Calculated properties

Within DFT-r2SCAN, ZrW [R-3m] is found to have a mass density of 11.56 g/cm3, an energy relative to competing phases of 34 meV/atom, a cohesive energy of 6.90 eV/atom and an electronic density of states at the Fermi level N(EF) of 0.71 per eV per atom.